Within HSE06 hybrid DFT, cubic CaCu3O4 (Pm-3n) is found to have a calculated minimum direct energy gap of 2.79 eV.